Relaxed structures from a DFT study of RhAl (Pm-3m); in tension along [110]

They can include metastable forms, forms that only their symmetry keeps from distorting, and reference structures, such as a clean host or a free molecule. Many lattices were held, and may come from another functional.

The crystal (RhAl), relaxed in r2SCAN with its tensile strain held at 1% and its other strains free:
{"group": "Cmmm", "cell": {"a": 4.199, "b": 4.251, "c": 2.969}, "sites": [["Al", "2c", 0, 0.5, 0.5], ["Rh", "2a", 0, 0, 0]]}

The crystal (RhAl), relaxed in r2SCAN with its tensile strain held at 2.5% and its other strains free:
{"group": "Cmmm", "cell": {"a": 4.184, "b": 4.315, "c": 2.959}, "sites": [["Al", "2c", 0, 0.5, 0.5], ["Rh", "2a", 0, 0, 0]]}

The crystal (RhAl), relaxed in r2SCAN with its tensile strain held at 5% and its other strains free:
{"group": "Cmmm", "cell": {"a": 4.161, "b": 4.42, "c": 2.945}, "sites": [["Al", "2c", 0, 0.5, 0.5], ["Rh", "2a", 0, 0, 0]]}

The crystal (RhAl), relaxed in r2SCAN with its tensile strain held at 7.5% and its other strains free:
{"group": "Cmmm", "cell": {"a": 4.141, "b": 4.525, "c": 2.932}, "sites": [["Al", "2c", 0, 0.5, 0.5], ["Rh", "2a", 0, 0, 0]]}

The crystal (RhAl), relaxed in r2SCAN with its tensile strain held at 10% and its other strains free:
{"group": "Cmmm", "cell": {"a": 4.121, "b": 4.63, "c": 2.922}, "sites": [["Al", "2c", 0, 0.5, 0.5], ["Rh", "2a", 0, 0, 0]]}

The crystal (RhAl), relaxed in r2SCAN with its tensile strain held at 12.5% and its other strains free:
{"group": "Cmmm", "cell": {"a": 4.102, "b": 4.736, "c": 2.916}, "sites": [["Al", "2c", 0, 0.5, 0.5], ["Rh", "2a", 0, 0, 0]]}

The crystal (RhAl), relaxed in r2SCAN with its tensile strain held at 15% and its other strains free:
{"group": "Cmmm", "cell": {"a": 4.082, "b": 4.841, "c": 2.913}, "sites": [["Al", "2c", 0, 0.5, 0.5], ["Rh", "2a", 0, 0, 0]]}

The crystal (RhAl), relaxed in r2SCAN with its tensile strain held at 17.5% and its other strains free:
{"group": "Cmmm", "cell": {"a": 4.061, "b": 4.946, "c": 2.911}, "sites": [["Al", "2c", 0, 0.5, 0.5], ["Rh", "2a", 0, 0, 0]]}

The crystal (RhAl), relaxed in r2SCAN with its tensile strain held at 20% and its other strains free:
{"group": "Cmmm", "cell": {"a": 4.04, "b": 5.051, "c": 2.911}, "sites": [["Al", "2c", 0, 0.5, 0.5], ["Rh", "2a", 0, 0, 0]]}

The crystal (RhAl), relaxed in r2SCAN with its tensile strain held at 22.5% and its other strains free:
{"group": "Cmmm", "cell": {"a": 4.022, "b": 5.156, "c": 2.912}, "sites": [["Al", "2c", 0, 0.5, 0.5], ["Rh", "2a", 0, 0, 0]]}

The crystal (RhAl), relaxed in r2SCAN with its tensile strain held at 27.5% and its other strains free:
{"group": "Cmmm", "cell": {"a": 3.984, "b": 5.367, "c": 2.918}, "sites": [["Al", "2c", 0, 0.5, 0.5], ["Rh", "2a", 0, 0, 0]]}

The crystal (RhAl), relaxed in r2SCAN with its tensile strain held at 30% and its other strains free:
{"group": "Cmmm", "cell": {"a": 3.958, "b": 5.472, "c": 2.927}, "sites": [["Al", "2c", 0, 0.5, 0.5], ["Rh", "2a", 0, 0, 0]]}

The crystal (RhAl), relaxed in r2SCAN with its tensile strain held at 25% and its other strains free:
{"group": "Cmmm", "cell": {"a": 4.003, "b": 5.262, "c": 2.914}, "sites": [["Al", "2c", 0, 0.5, 0.5], ["Rh", "2a", 0, 0, 0]]}

The crystal (RhAl), relaxed in PBEsol with its tensile strain held at 1% and its other strains free:
{"group": "Cmmm", "cell": {"a": 4.195, "b": 4.246, "c": 2.964}, "sites": [["Al", "2c", 0, 0.5, 0.5], ["Rh", "2a", 0, 0, 0]]}

The crystal (RhAl), relaxed in PBEsol with its tensile strain held at 2.5% and its other strains free:
{"group": "Cmmm", "cell": {"a": 4.181, "b": 4.309, "c": 2.953}, "sites": [["Al", "2c", 0, 0.5, 0.5], ["Rh", "2a", 0, 0, 0]]}

The crystal (RhAl), relaxed in PBEsol with its tensile strain held at 5% and its other strains free:
{"group": "Cmmm", "cell": {"a": 4.159, "b": 4.414, "c": 2.938}, "sites": [["Al", "2c", 0, 0.5, 0.5], ["Rh", "2a", 0, 0, 0]]}

The crystal (RhAl), relaxed in PBEsol with its tensile strain held at 7.5% and its other strains free:
{"group": "Cmmm", "cell": {"a": 4.141, "b": 4.519, "c": 2.923}, "sites": [["Al", "2c", 0, 0.5, 0.5], ["Rh", "2a", 0, 0, 0]]}

The crystal (RhAl), relaxed in PBEsol with its tensile strain held at 10% and its other strains free:
{"group": "Cmmm", "cell": {"a": 4.122, "b": 4.624, "c": 2.913}, "sites": [["Al", "2c", 0, 0.5, 0.5], ["Rh", "2a", 0, 0, 0]]}

The crystal (RhAl), relaxed in PBEsol with its tensile strain held at 12.5% and its other strains free:
{"group": "Cmmm", "cell": {"a": 4.102, "b": 4.73, "c": 2.907}, "sites": [["Al", "2c", 0, 0.5, 0.5], ["Rh", "2a", 0, 0, 0]]}

The crystal (RhAl), relaxed in PBEsol with its tensile strain held at 15% and its other strains free:
{"group": "Cmmm", "cell": {"a": 4.083, "b": 4.835, "c": 2.904}, "sites": [["Al", "2c", 0, 0.5, 0.5], ["Rh", "2a", 0, 0, 0]]}

The crystal (RhAl), relaxed in PBEsol with its tensile strain held at 17.5% and its other strains free:
{"group": "Cmmm", "cell": {"a": 4.063, "b": 4.94, "c": 2.902}, "sites": [["Al", "2c", 0, 0.5, 0.5], ["Rh", "2a", 0, 0, 0]]}

The crystal (RhAl), relaxed in PBEsol with its tensile strain held at 20% and its other strains free:
{"group": "Cmmm", "cell": {"a": 4.044, "b": 5.045, "c": 2.901}, "sites": [["Al", "2c", 0, 0.5, 0.5], ["Rh", "2a", 0, 0, 0]]}

The crystal (RhAl), relaxed in PBEsol with its tensile strain held at 22.5% and its other strains free:
{"group": "Cmmm", "cell": {"a": 4.026, "b": 5.15, "c": 2.902}, "sites": [["Al", "2c", 0, 0.5, 0.5], ["Rh", "2a", 0, 0, 0]]}

The crystal (RhAl), relaxed in PBEsol with its tensile strain held at 27.5% and its other strains free:
{"group": "Cmmm", "cell": {"a": 3.988, "b": 5.36, "c": 2.909}, "sites": [["Al", "2c", 0, 0.5, 0.5], ["Rh", "2a", 0, 0, 0]]}

The crystal (RhAl), relaxed in PBEsol with its tensile strain held at 30% and its other strains free:
{"group": "Cmmm", "cell": {"a": 3.964, "b": 5.465, "c": 2.918}, "sites": [["Al", "2c", 0, 0.5, 0.5], ["Rh", "2a", 0, 0, 0]]}

The crystal (RhAl), relaxed in PBEsol with its tensile strain held at 25% and its other strains free:
{"group": "Cmmm", "cell": {"a": 4.008, "b": 5.255, "c": 2.904}, "sites": [["Al", "2c", 0, 0.5, 0.5], ["Rh", "2a", 0, 0, 0]]}

The crystal (RhAl), relaxed in RPBE with its tensile strain held at 1% and its other strains free:
{"group": "Cmmm", "cell": {"a": 4.26, "b": 4.312, "c": 3.01}, "sites": [["Al", "2c", 0, 0.5, 0.5], ["Rh", "2a", 0, 0, 0]]}

The crystal (RhAl), relaxed in RPBE with its tensile strain held at 2.5% and its other strains free:
{"group": "Cmmm", "cell": {"a": 4.246, "b": 4.376, "c": 2.998}, "sites": [["Al", "2c", 0, 0.5, 0.5], ["Rh", "2a", 0, 0, 0]]}

The crystal (RhAl), relaxed in RPBE with its tensile strain held at 5% and its other strains free:
{"group": "Cmmm", "cell": {"a": 4.224, "b": 4.483, "c": 2.982}, "sites": [["Al", "2c", 0, 0.5, 0.5], ["Rh", "2a", 0, 0, 0]]}

The crystal (RhAl), relaxed in RPBE with its tensile strain held at 7.5% and its other strains free:
{"group": "Cmmm", "cell": {"a": 4.204, "b": 4.59, "c": 2.969}, "sites": [["Al", "2c", 0, 0.5, 0.5], ["Rh", "2a", 0, 0, 0]]}

The crystal (RhAl), relaxed in RPBE with its tensile strain held at 10% and its other strains free:
{"group": "Cmmm", "cell": {"a": 4.184, "b": 4.696, "c": 2.96}, "sites": [["Al", "2c", 0, 0.5, 0.5], ["Rh", "2a", 0, 0, 0]]}

The crystal (RhAl), relaxed in RPBE with its tensile strain held at 12.5% and its other strains free:
{"group": "Cmmm", "cell": {"a": 4.162, "b": 4.803, "c": 2.955}, "sites": [["Al", "2c", 0, 0.5, 0.5], ["Rh", "2a", 0, 0, 0]]}

The crystal (RhAl), relaxed in RPBE with its tensile strain held at 15% and its other strains free:
{"group": "Cmmm", "cell": {"a": 4.141, "b": 4.91, "c": 2.952}, "sites": [["Al", "2c", 0, 0.5, 0.5], ["Rh", "2a", 0, 0, 0]]}

The crystal (RhAl), relaxed in RPBE with its tensile strain held at 17.5% and its other strains free:
{"group": "Cmmm", "cell": {"a": 4.12, "b": 5.016, "c": 2.951}, "sites": [["Al", "2c", 0, 0.5, 0.5], ["Rh", "2a", 0, 0, 0]]}

The crystal (RhAl), relaxed in RPBE with its tensile strain held at 20% and its other strains free:
{"group": "Cmmm", "cell": {"a": 4.1, "b": 5.123, "c": 2.952}, "sites": [["Al", "2c", 0, 0.5, 0.5], ["Rh", "2a", 0, 0, 0]]}

The crystal (RhAl), relaxed in RPBE with its tensile strain held at 27.5% and its other strains free:
{"group": "Cmmm", "cell": {"a": 4.035, "b": 5.443, "c": 2.966}, "sites": [["Al", "2c", 0, 0.5, 0.5], ["Rh", "2a", 0, 0, 0]]}

The crystal (RhAl), relaxed in RPBE with its tensile strain held at 30% and its other strains free:
{"group": "Cmmm", "cell": {"a": 4.012, "b": 5.55, "c": 2.976}, "sites": [["Al", "2c", 0, 0.5, 0.5], ["Rh", "2a", 0, 0, 0]]}

The crystal (RhAl), relaxed in RPBE with its tensile strain held at 25% and its other strains free:
{"group": "Cmmm", "cell": {"a": 4.059, "b": 5.337, "c": 2.959}, "sites": [["Al", "2c", 0, 0.5, 0.5], ["Rh", "2a", 0, 0, 0]]}

The crystal (RhAl), relaxed in RPBE with its tensile strain held at 22.5% and its other strains free:
{"group": "Cmmm", "cell": {"a": 4.08, "b": 5.23, "c": 2.953}, "sites": [["Al", "2c", 0, 0.5, 0.5], ["Rh", "2a", 0, 0, 0]]}
